HSEsol predicts that a nearest-neighbor V$_{\mathrm{Be}}$–V$_{\mathrm{Be}}$ pair in bromellite (BeO) (global-minimum configuration found for each charge state) (remark: the spin is unsure; not checked against measurements) has a lowest principal value of the elastic dipole tensor for q = -1, E$_{F}$ = E$_{VBM}$ (positive = expansive) of 1.4 eV, a middle of the three eigenvalues of the elastic dipole P, charge state q = -1, Fermi level pinned at the VBM, P > 0 for expansion of 8.7 eV and a highest principal component of the elastic dipole tensor, P$_{max}$ (charge state -1, Fermi level at the valence band maximum, positive for expansion of the host) of 9.6 eV. B3LYP-D4/C-PCM predicts that the first activated complex formed as H$_{3}$PO$_{4}$ splits the silicon–oxygen bond of Si(OH)$_{2}$F-OSi(OH)$_{3}$ (a cluster mimicking SiO$_{2}$) in aqueous solution (2 further explicit waters, etchant at 1 mol/L, associative path; at this point: Si-O forms) has a Si–O(leaving group) distance of 1.630 angstrom, an imag. freq. (abs. value) of 112 cm⁻¹, a length of the forming Si–O bond of 2.184 angstrom and a ∠(forming bond, bond to LG) of 85 °. PBEsol ΔSCF on r²SCAN+rVV10 geometries gives a surface Zn atom (bonded to 4 O; 1.3 Å below the adsorbate-free surface's top heavy atom; one of 4 alike) beside intact adsorbed C2H4 on hydroxylated wurtzite ZnO(0001), with 5.6 bridging OH per nm² (coverage 0.92 per nm²) (remark: the slab has an unscreened polarization field; the slab's own field lowers the top's lines by roughly 0.2 eV against the substrate's; its calibration, in a metal, may not carry over; a bond of the surface opens) an E$_{B}$(Zn 2p3/2) (adsorbate-free surface E$_{vac}$ = 0, calibrated to one experimental line) of 1024.47 eV. RPBE//r²SCAN+rVV10 predicts that the etch step (*Ge)2(*SiH)Ge(OH) + H2O(g) + H2O(g) → (*Ge)(*SiH)Ge(OH)2 + *GeH + H2O(g) (H2O breaking the Ge-Ge back bond, with a second H2O as the proton's relay) on Si0.5Ge0.5(100)-(2×1), with one H on each dimer atom (1.22 nm² cell) (remark: not checked against measurements; one random arrangement of the alloy) has an energy of co-adsorption of both molecules prior to reaction (exothermic negative) of -0.10 eV, an energy of reaction for infinitely separated reactants and products of 0.78 eV, an adsorbed product complex energy with respect to the isolated reactants of 0.79 eV and a desorption energy E$_{des}$ of the volatile product of -0.01 eV. r²SCAN gives an O atom (bonded to 4 In; 3.89 Å from the defect) at an O vacancy (charge +2; the missing O was bonded to 3 In; nearest metals In at 2.2 Å, In at 2.5 Å, In at 3.1 Å, Ga at 3.5 Å and In at 3.5 Å) in a-InGaZnO (In:Ga:Zn = 3:1:1) (remark: not checked against measurements; a learned potential made the glass; without the cell's charged background, about 0.2 eV higher per unit of positive charge; with the core hole its sign may differ) an O 1s XPS binding energy shift (initial-state approximation) referenced to the mean of all O sites in the defect-free film of 0.18 eV and an O 1s binding energy shift in the initial-state approximation, relative to the same atom without the defect of -0.11 eV. HSE06 gives the Pd$_{\mathrm{Si}}$ defect in 4H-SiC (4H structure, Si h-site, defect charge 0, spin state S = 1, approximate point group Cs) (remark: the ground state is unsure) a total spin-up minus spin-down population of the C atoms of 1.20 electrons, a total spin-up minus spin-down population of the Pd atoms of 0.59 electrons and a total spin-up minus spin-down population of the Si atoms of 0.21 electrons. transition-state theory with Eckart tunneling on ωB97M-V//ωB97X-D3(BJ) predicts that the gas-phase protolysis of Ir(hfac)(CO)$_{2}$ by HCl to IrCl(CO)$_{2}$ + H(hfac) (Hhfac: hexafluoroacetylacetone (enol), hfac: hexafluoroacetylacetonate) (remark: this method missed its lab check on rates) has a log₁₀ reaction probability per collision (100 °C, high-pressure limit) of -14.2, a log₁₀ reaction probability per collision (200 °C, high-pressure limit) of -11.9, a log₁₀ reaction probability per collision (300 °C, high-pressure limit) of -10.5 and a log₁₀ reaction probability per collision (400 °C, high-pressure limit) of -9.4. r²SCAN+rVV10 with HSE06 band edges predicts that the F$_{\mathrm{i}}$ defect in galena (PbS) (chemical potentials referenced to the elemental phases) (remark: a lower state may be missing; not checked against measurements) has a ΔH$_{f}$ (E$_{F}$ = E$_{VBM}$ + E$_{g}$/2) of -2.72 eV and a favoured charge state with the Fermi energy at the middle of the band gap of -1 e. HSE06 gives interstitial H near the interface of SiO2 on relaxed Si0.5Ge0.5(001) (0.3-Å depth in Si$_{0.5}$Ge$_{0.5}$ relative to interface 1, 2 Si first neighbours at q = +1 versus 1 at q = -1) (remark: one site in one model; a metastable level; this method missed its lab check; includes rebonding) an E$_{T}$,vert(0→+1) − E$_{V}$(Si$_{0.5}$Ge$_{0.5}$) of -0.20 eV, an E(q = +1, geometry of q = 0) − E(q = +1, relaxed geometry) of 0.96 eV and a mass-weighted displacement ΔQ between charge states +1 and 0 of 4.5 amu^½ Å. ωB97M-V//ωB97X-D3(BJ) predicts that the gas-phase silylation SiH(N(CH3)2)3 + Si2H6 → CH3N(CH3)SiH(SiH3)N(CH3)CH3 + SiH3N(CH3)2 (remark: not checked against measurements) has an enthalpy of reaction at 298 K of 36.2 kJ/mol, a reaction Gibbs energy Δ$_{r}$G at 100 °C and 1 bar of 22.6 kJ/mol, a reaction Gibbs energy Δ$_{r}$G at 200 °C and 1 bar of 19.2 kJ/mol, a reaction Gibbs energy Δ$_{r}$G at 300 °C and 1 bar of 15.7 kJ/mol and a reaction Gibbs energy Δ$_{r}$G at 400 °C and 1 bar of 12.4 kJ/mol. HSE06 ΔSCF on r²SCAN+rVV10 geometries predicts that a surface Al atom (bonded to 3 N, and to N of the adsorbate; level with the adsorbate-free surface's top heavy atom) beside reacted SiH3(NiPr2) (split into C6H16NSi (on Al and N) and H (on Al)) on bare AlN(10-10) (coverage 1.08 per nm²) (remark: its lab check passed, but had no case like this; its calibration, in a metal, may not carry over; other products may be lower) has an E$_{B}$(Al 2p3/2) (adsorbate-free surface E$_{vac}$ = 0, calibrated to one experimental line) of 77.80 eV. r²SCAN on HSE06 geometries gives Hf on Si's site next to Sn on Si's site in α-quartz SiO2 [P3221] (charge +1, spin 1/2, about C1 symmetry, nucleus: O with 1 Si at 1.61 Å and 1 Hf at 1.89 Å, 2.54 Å from the atom with the most spin) a C$_{Q}$(¹⁷O) of -2.47 MHz and a N↑ − N↓ in the atom's Voronoi cell of 0.052 electrons. r²SCAN with half a core hole gives an O atom (neighbours Ga at 1.86 Å (which has 4 O), Zn at 1.96 Å (4 O), Zn at 2.05 Å (4 O), In at 2.26 Å (6 O)) in a-InGaZnO (In:Ga:Zn = 2:1:3) (no defects, quench #3, broadening = 1 eV, energy calibrated to expt. ZnO peak) (remark: such values missed their lab check; a learned potential made the glass) an O K-edge onset energy (σ = 0.25 Mb) of 532.42 eV, a centre of gravity of the oxygen K-edge X-ray absorption spectrum over 528–548 eV of 538.91 eV, a X-ray absorption peak energy E$_{p}$ (O K edge, 1st of 2 peaks) of 534.7 eV and an O K-edge XAS peak position (peak 2 of 2) of 537.8 eV. RPBE gives isolated Ru(ads) on biaxially strained Au(111) (ε = −1.5%, compressive) (remark: the same calculation in r2SCAN+rVV10 missed its lab check on metal adatoms) an E$_{ads}$ (vs. isolated atom, negative = bound) of -2.476 eV. r²SCAN predicts that the O$_{\mathrm{i}}$ defect in ZnTe [#216] (at the lowest point of the migration energy curve) (remark: not checked against measurements) has a relaxation volume for q = -2, E$_{F}$ at the VBM of 10.2 Å3 and a relaxation volume in charge state -2 with the Fermi level at the conduction band minimum of -22.1 Å3. r²SCAN+rVV10//rev-vdW-DF2 gives the reaction Ir(acac)(CO)2* → Ir(CO)2* + acac* on Ir(211) precovered with 7.7 O per nm² (1.82 nm² cell, acac: acetylacetonate) (remark: the same calculation in rev-vdW-DF2 missed its lab check on clean surfaces' barriers; an adsorbed state may be short-lived; it may split as it lands) an energy barrier for the surface reaction from the adsorbed initial state of 0.85 eV. r²SCAN predicts that interstitial Pd in ferroelectric LiTaO3 [R3c] (remark: the spin is unsure; a lower state may be missing; the guest may have taken a host atom's site) has a local magnetic moment on the Pd atom in charge state +2, within its PAW sphere of 1.33 Bohr magnetons and a local magnetic moment on the Pd atom in charge state +1, within its PAW sphere of 0.78 Bohr magnetons. PBEsol on r²SCAN+rVV10 geometries predicts that an antipolar o-HfO$_{2}$ (201) film (Pbca, freestanding, 8 cation layers thick) (Miller indices referred to a 10.0 × 5.2 × 5.0 Å cell, 3 H$_{2}$O adsorbed per 74 Å² surface cell on each side) (remark: not checked against measurements) has a ΔE vs. bulk m-phase (P21/c) and free H$_{2}$O at 0 K of 182.5 meV per cation and a parent-crystal ΔE vs. bulk monoclinic (P21/c) of 42.3 meV per cation. RPBE//r²SCAN+rVV10 gives the reaction O-SnMe(NMe2)2* + H2O → O-SnMe(NMe2)(OH)* + HNMe2 (co-reactant's ligand exchange; following O-H* + SnMe(NMe2)3 → O-SnMe(NMe2)2* + HNMe2; the grafted Sn is bonded to one O and one OH of the surface) on rutile SnO$_{2}$(110), hydroxylated with 4.7 terminal OH/nm² and 4.7 bridging OH/nm² (1.29 nm² surface cell) (remark: r2SCAN+rVV10 missed its lab check on barriers; a barrierless path may exist; a lower path may exist; no saddle was found; sensitive to the slab's thickness) an activation energy with respect to the adsorbed reactant of -0.70 eV. r²SCAN predicts that a Ga atom (neighbours O at 1.85, 1.87 and 1.88 Å; H at 1.65 Å; nearest metal Zn at 2.97 Å; 1.65 Å from the defect) at an O vacancy holding two H (charge +2; as one H on metal and a hydroxyl; the missing O was bonded to 1 Ga and 3 Zn; nearest metals Ga at 1.7 Å, Zn at 2.1 Å, Zn at 2.3 Å, Zn at 2.9 Å and Ga at 3.4 Å) in amorphous Ga-Zn-O with Ga:Zn = 1:2 (remark: not checked against measurements; a learned potential made the glass; without the cell's charged background, about 0.2 eV higher per unit of positive charge; with the core hole its sign may differ) has a Ga 1s XPS binding energy shift (initial-state approximation) referenced to the mean of all Ga sites in the defect-free film of 0.87 eV and a Ga 1s binding energy shift in the initial-state approximation, relative to the same atom without the defect of 0.53 eV. HSE06 gives the oxygen vacancy with added NH near the interface of amorphous Al$_{2}$O$_{3}$ on β-Ga$_{2}$O$_{3}$($\bar{2}$01) (d$_{int}$ = 1.1 Å (in a-Al$_{2}$O$_{3}$, from interface #1)) (remark: one site in one model; a metastable level; the passivant doesn't stay bonded at the defect; includes a wider rearrangement of the stack; its depth differs with its charge; this method missed its lab check) an E(+5/+4) − E$_{V}$(β-Ga$_{2}$O$_{3}$) of 1.02 eV and an E(+3/+2) − E$_{V}$(β-Ga$_{2}$O$_{3}$) of 1.94 eV. r²SCAN ΔSCF predicts that Y on Ca's site next to interstitial F in CaF2 [Fm-3m] (charge 0, atom: Y with 9 F at 2.27 to 2.37 Å, part of the defect) (remark: such values missed their lab check, which had only other elements) has an Y 3d BE shift referenced to the yttrium-on-calcium defect with charge +1 of -0.64 eV, an Y 3d initial-state CLS vs. Y_Ca (q = +1) of -0.54 eV and a core-hole screening contribution to the Y 3d binding-energy shift with respect to substitutional Y_Ca with charge +1 of -0.10 eV. ωB97M-V//r²SCAN+rVV10 predicts that the etch reaction FeF3(s) + 3 Hacac(g) → Fe(acac)3(g) + 3 HF(g) of FeF$_{3}$ (bulk) [R-3c] (remark: only r2SCAN+rVV10 has a lab check's verdict; another spin state is close in energy) has an energy of the overall reaction per atom removed of 1.53 eV. r²SCAN on HSE06 geometries gives the Na$_{\mathrm{Al}}$ defect in α-Al$_{2}$O$_{3}$ [#167] (charge 0, spin 1, about C1 symmetry, nucleus: Al with 6 O at 1.83 to 2.00 Å, 1.86 Å from the atom with the most spin, mean of 2 alike) (remark: the isotropic part lacks core polarization) an isotropic ²⁷Al HFCC of -8.28 MHz and an axial part b of the aluminum-27 hyperfine interaction (A∥ = A$_{iso}$ + 2b) of 0.40 MHz. r²SCAN+rVV10 predicts that the reaction SiH3(NiPr2) → SiH3* + NiPr2* (dissociative adsorption) on bare GaN(10-10) (0.99 nm² supercell) has a ZPE(adsorbed pre-reaction complex) − ZPE(separated reactants) of 0.01 eV. r²SCAN+rVV10 predicts that fluorine occupying one sulfur site in a single layer of 2H-WS$_{2}$ in vacuum with both in-plane lattice constants expanded by 2% (remark: a lower bound, as the guest's own compounds aren't counted; not checked against measurements) has a neutral defect formation energy (W-rich, F from F$_{2}$ gas) of -1.43 eV and a neutral defect formation energy (S-rich, F from F$_{2}$ gas) of -0.17 eV. HSE06-D3//r²SCAN+rVV10 gives GaAs(110) with one OH on each top Ga and one H on each top As, with adsorbed O$_{3}$ (adsorbed without dissociation, 0.74/nm²) (remark: not checked against measurements; the surface is metastable, as it has a lower form; at best metastable, as a reacted form is lower in r2SCAN+rVV10; a bond of the surface opens) an adsorption energy (negative if bound) of -1.64 eV. ωB97M-V/C-PCM//B3LYP-D4 with no outer waters gives the complex formation equilibrium C$_{6}$H$_{6}$O + [Hf(OH)$_{2}$(H$_{2}$O)$_{6}$]²⁺ ⇌ [Hf(C$_{6}$H$_{5}$O)(OH)(H$_{2}$O)$_{6}$]²⁺ + H$_{2}$O in aqueous medium (ligand, in any protonation state: phenolate) (remark: not checked against measurements, and ωB97M-V/SMD's mean absolute error on binding constants is 9.3 log units) a logarithmic equilibrium constant log K at 25 °C of 1.4. CCSD(T)//ωB97X-D3(BJ) gives dissociative electron ionisation of an isolated CHF$_{2}$CF$_{2}$CHF$_{2}$ molecule into CHF$_{2}$CF$_{2}$CHF⁺, atomic fluorine and 2 outgoing electrons (parent molecule: 1,1,2,2,3,3-hexafluoropropane) a thermochemical threshold at 0 K of 14.26 eV. transition-state theory on HSE06-D3(BJ)//r²SCAN+rVV10 with a ωB97M-V cluster correction predicts that the etch step (*Ge)SiH(OH)2 + HF(g) + H2O(g) → *GeH + H2O(g) + SiHF(OH)2(g) (HF breaking the last Si-Ge back bond, with H2O as the proton's relay) on H-Ge(111) surface with each top Ge atom singly terminated (1.25 nm² surface cell) (remark: r2SCAN+rVV10 missed its lab check on barriers) has a common logarithm of the rate coefficient in s⁻¹ for crossing the barrier from the adsorbed state at 25 °C of -6.2, a common logarithm of the rate coefficient in s⁻¹ for crossing the barrier from the adsorbed state at 250 °C of 1.3 and a common logarithm of the rate coefficient in s⁻¹ for crossing the barrier from the adsorbed state at 600 °C of 5.2. r²SCAN predicts that NiSi$_{2}$(111)/TiN(111) coincidence interface with Si and N terminations respectively, Al on a Si site (one impurity atom per 0.88 nm², near-coincidence match of 7:12 surface cells, in-plane rotation 10.9°, misfit accommodated by straining TiN -2.8% and -2.8%) (remark: not checked against measurements; an idealized interface, with no sites tried inside the TiN; may not be fully relaxed; the conductor would break within itself first; the fracture surfaces are metastable) has a surface segregation energy of a substitutional solute from bulk NiSi$_{2}$ onto the NiSi$_{2}$ fracture surface (< 0 when bound) of 0.14 eV. harmonic transition-state theory on optB88-vdW//rev-vdW-DF2 gives the reaction SiH3N(CH3)2* → SiH2N(CH3)2* + H* on Si-terminated PtSi(011) (axes b < a < c) precovered with 3.8 CH2CHCH2 per nm² (surface cell area 1.58 nm²) (remark: the same calculation in rev-vdW-DF2 missed its lab check on clean surfaces' barriers; may be too fast, as any rise to the separated fragments isn't counted) a log10 k$_{fwd}$ (s⁻¹) at 200 °C of 5.1, a log10 k$_{fwd}$ (s⁻¹) at 300 °C of 5.9 and a log10 k$_{fwd}$ (s⁻¹) at 400 °C of 6.4.